Calculated properties

r2SCAN meta-GGA run on Sc2Rh2Ga3Ge in Cm, #8 finished: mean Bader basin volume V_Bader of Sc = 11.3 Å^3, mean Bader basin volume V_Bader of Rh = 20.8 Å^3, mean Bader basin volume V_Bader of Ga = 16.4 Å^3, mean Bader basin volume V_Bader of Ge = 18.2 Å^3
r2SCAN meta-GGA run on CaPt2Si in P6222, #180 finished: mean Bader basin volume V_Bader of Ca = 13.7 Å^3, mean Bader basin volume V_Bader of Pt = 25.9 Å^3, mean Bader basin volume V_Bader of Si = 11.5 Å^3
r2SCAN meta-GGA run on Ti5P2 in C2/c, #15 finished: mean Bader basin volume V_Bader of Ti = 12.9 Å^3, mean Bader basin volume V_Bader of P = 21.5 Å^3
r2SCAN meta-GGA run on Y4RhInGe4 in C2/m, #12 finished: mean Bader basin volume V_Bader of Y = 16.4 Å^3, mean Bader basin volume V_Bader of Rh = 21.5 Å^3, mean Bader basin volume V_Bader of In = 27.9 Å^3, mean Bader basin volume V_Bader of Ge = 25.0 Å^3
r2SCAN+U run on BaSr4Mo5O15 in P4/mmm, #123 finished: mean Bader basin volume V_Bader of Ba = 21.5 Å^3, mean Bader basin volume V_Bader of Sr = 16.3 Å^3, mean Bader basin volume V_Bader of Mo = 10.1 Å^3, mean Bader basin volume V_Bader of O = 12.6 Å^3
r2SCAN+rVV10 run on CaIn2Sb in P4/mmm, #123 finished: mean Bader basin volume V_Bader of Ca = 14.4 Å^3, mean Bader basin volume V_Bader of In = 27.6 Å^3, mean Bader basin volume V_Bader of Sb = 36.0 Å^3
r2SCAN meta-GGA run on Sr2Ni3AuSb4 in P-4m2, #115 finished: mean Bader basin volume V_Bader of Sr = 18.7 Å^3, mean Bader basin volume V_Bader of Ni = 16.5 Å^3, mean Bader basin volume V_Bader of Au = 24.5 Å^3, mean Bader basin volume V_Bader of Sb = 26.5 Å^3
r2SCAN meta-GGA run on Hf5Ge3N in P63/mcm, #193 finished: mean Bader basin volume V_Bader of Hf = 14.2 Å^3, mean Bader basin volume V_Bader of Ge = 22.5 Å^3, mean Bader basin volume V_Bader of N = 11.9 Å^3
r2SCAN meta-GGA run on Ba2Sr2Ga3 in C2/m, #12 finished: mean Bader basin volume V_Bader of Ba = 35.9 Å^3, mean Bader basin volume V_Bader of Sr = 26.8 Å^3, mean Bader basin volume V_Bader of Ga = 43.7 Å^3
r2SCAN meta-GGA run on Ti2Pd3Au4 in C2/m, #12 finished: mean Bader basin volume V_Bader of Ti = 9.8 Å^3, mean Bader basin volume V_Bader of Pd = 16.4 Å^3, mean Bader basin volume V_Bader of Au = 18.7 Å^3
r2SCAN+rVV10 run on C8H6Cl2Cu2N4 in P21/c finished: mean Bader basin volume V_Bader of Cu = 13.7 Å^3, mean Bader basin volume V_Bader of C = 9.7 Å^3, mean Bader basin volume V_Bader of N = 11.7 Å^3, mean Bader basin volume V_Bader of H = 6.2 Å^3, mean Bader basin volume V_Bader of Cl = 30.2 Å^3
r2SCAN+U run on Rb3Cu2NiCl9 in P-3m1 finished: mean Bader basin volume V_Bader of Rb = 25.4 Å^3, mean Bader basin volume V_Bader of Cu = 10.7 Å^3, mean Bader basin volume V_Bader of Ni = 10.2 Å^3, mean Bader basin volume V_Bader of Cl = 26.4 Å^3
r2SCAN meta-GGA run on MgAgGa4 in F-43m, #216 finished: mean Bader basin volume V_Bader of Mg = 7.5 Å^3, mean Bader basin volume V_Bader of Ag = 22.1 Å^3, mean Bader basin volume V_Bader of Ga = 20.2 Å^3
r2SCAN meta-GGA run on Zr3NiS in Pnma finished: mean Bader basin volume V_Bader of Zr = 16.6 Å^3, mean Bader basin volume V_Bader of Ni = 21.6 Å^3, mean Bader basin volume V_Bader of S = 21.3 Å^3
r2SCAN meta-GGA run on ordered Ta0.5Nb0.5Mn in Fm-3m, #225 finished: mean Bader basin volume V_Bader of Ta = 14.9 Å^3, mean Bader basin volume V_Bader of Nb = 13.8 Å^3, mean Bader basin volume V_Bader of Mn = 13.9 Å^3
r2SCAN meta-GGA run on CsLiAc2O4 in Cmcm, #63 finished: mean Bader basin volume V_Bader of Cs = 34.4 Å^3, mean Bader basin volume V_Bader of Li = 3.2 Å^3, mean Bader basin volume V_Bader of Ac = 23.1 Å^3, mean Bader basin volume V_Bader of O = 17.9 Å^3
r2SCAN meta-GGA run on Ca8ZnSn2 in C2/m finished: mean Bader basin volume V_Bader of Ca = 20.2 Å^3, mean Bader basin volume V_Bader of Zn = 69.6 Å^3, mean Bader basin volume V_Bader of Sn = 63.7 Å^3
r2SCAN meta-GGA run on Rh2CuBi in Fm-3m finished: mean Bader basin volume V_Bader of Rh = 16.6 Å^3, mean Bader basin volume V_Bader of Cu = 11.8 Å^3, mean Bader basin volume V_Bader of Bi = 17.6 Å^3
r2SCAN meta-GGA run on ThAsSe in P4/nmm, #129 finished: mean Bader basin volume V_Bader of Th = 21.4 Å^3, mean Bader basin volume V_Bader of As = 23.2 Å^3, mean Bader basin volume V_Bader of Se = 28.7 Å^3
r2SCAN+rVV10 run on HgSb2 in I41/amd, #141 finished: mean Bader basin volume V_Bader of Hg = 25.7 Å^3, mean Bader basin volume V_Bader of Sb = 27.2 Å^3
r2SCAN+rVV10 run on NaLi2InBr6 in R3, #146 finished: mean Bader basin volume V_Bader of Na = 9.3 Å^3, mean Bader basin volume V_Bader of Li = 3.9 Å^3, mean Bader basin volume V_Bader of In = 15.2 Å^3, mean Bader basin volume V_Bader of Br = 37.5 Å^3
r2SCAN meta-GGA run on IrAuIn3 in P2, #3 finished: mean Bader basin volume V_Bader of Ir = 24.4 Å^3, mean Bader basin volume V_Bader of Au = 25.4 Å^3, mean Bader basin volume V_Bader of In = 20.9 Å^3
r2SCAN meta-GGA run on SrGeN2 in Pbca, #61 finished: mean Bader basin volume V_Bader of Sr = 16.9 Å^3, mean Bader basin volume V_Bader of Ge = 9.2 Å^3, mean Bader basin volume V_Bader of N = 15.8 Å^3
r2SCAN meta-GGA run on TbPdTl in P-62m, #189 finished: mean Bader basin volume V_Bader of Tb = 17.7 Å^3, mean Bader basin volume V_Bader of Pd = 23.2 Å^3, mean Bader basin volume V_Bader of Tl = 25.6 Å^3
r2SCAN meta-GGA run on KH2PO4 in Cc, #9 finished: mean Bader basin volume V_Bader of K = 20.3 Å^3, mean Bader basin volume V_Bader of H = 1.2 Å^3, mean Bader basin volume V_Bader of P = 2.9 Å^3, mean Bader basin volume V_Bader of O = 17.7 Å^3
r2SCAN meta-GGA run on La5Rh2O12 in C2/m finished: mean Bader basin volume V_Bader of La = 18.9 Å^3, mean Bader basin volume V_Bader of Rh = 10.8 Å^3, mean Bader basin volume V_Bader of O = 14.5 Å^3
r2SCAN+U run on KNiFe(PO4)2 in P21/c, #14 finished: mean Bader basin volume V_Bader of K = 20.2 Å^3, mean Bader basin volume V_Bader of Ni = 8.9 Å^3, mean Bader basin volume V_Bader of Fe = 8.6 Å^3, mean Bader basin volume V_Bader of P = 2.8 Å^3, mean Bader basin volume V_Bader of O = 15.2 Å^3
r2SCAN meta-GGA run on Na6AgF12 in R-3, #148 finished: mean Bader basin volume V_Bader of Na = 8.3 Å^3, mean Bader basin volume V_Bader of Ag = 12.9 Å^3, mean Bader basin volume V_Bader of F = 16.2 Å^3
r2SCAN+rVV10 run on Tl2BeBr4 in P21/m, #11 finished: mean Bader basin volume V_Bader of Tl = 31.1 Å^3, mean Bader basin volume V_Bader of Be = 2.1 Å^3, mean Bader basin volume V_Bader of Br = 35.9 Å^3
r2SCAN meta-GGA run on Ca3Al2As4 in C2/c, #15 finished: mean Bader basin volume V_Bader of Ca = 14.7 Å^3, mean Bader basin volume V_Bader of Al = 7.3 Å^3, mean Bader basin volume V_Bader of As = 39.8 Å^3
r2SCAN meta-GGA run on YAu2Zn3 in P6/mmm, #191 finished: mean Bader basin volume V_Bader of Y = 16.3 Å^3, mean Bader basin volume V_Bader of Au = 22.2 Å^3, mean Bader basin volume V_Bader of Zn = 15.6 Å^3
r2SCAN meta-GGA run on BiMg2VO6 in Pnma, #62 finished: mean Bader basin volume V_Bader of Bi = 21.1 Å^3, mean Bader basin volume V_Bader of Mg = 5.0 Å^3, mean Bader basin volume V_Bader of V = 7.4 Å^3, mean Bader basin volume V_Bader of O = 15.6 Å^3